Simulation summary

Crystal; Space group; Theory; Remark; Formation energy per atom [eV atom⁻¹]
Mg2AlGaS5; C2/m; TM; doubtful: it includes the strain energy of another functional's geometry; -1.21
CaInAs; P4/nmm; r²SCAN; -; -0.89
LiTl2TiCl6; R-3; MACE-MPA-0 (machine-learned potential); -; -1.53
FePb2; I4/mcm; SevenNet-l3i5 (machine-learned potential); -; 0.33
Mg3Ag2Ga9; Immm; DFT-LDA; doubtful: it includes the strain energy of another functional's geometry; -0.11
SrPtGa; P-6m2; r²SCAN; -; -0.90
SrYCuS3; P21/m; GGA-PBEsol; -; -1.75
Fe2Co5Ni3; P3m1; AM05; doubtful: it includes the strain energy of another functional's geometry; 0.03